Computed values

adatom of H on free-standing monolayer WSe2 (2H) under 2% biaxial tension / r²SCAN+rVV10 (remark: the same atoms are lower as another defect; not checked against measurements) / formation energy when neutral (from H2 gas): 1.93 eV